Calculated properties

crystal & case & theory & remark & mean length of the bonds involved in the stretch [Å] \\
\hline
clean Ir(111) & band of the symmetric Ir-Si stretch of Si bonded to two C and two Ir (mixed with the skeletal bend at Si bonded to two C and two Ir; one mode per cell) at the reacting site after the step SiMe3* → SiMe2* + Me* (earlier: SiMe3(NMe2) dissociates at its bond to NMe2), 1.0 nm² cell & DFT (PBEsol) & the product may have lower forms & 2.377 \\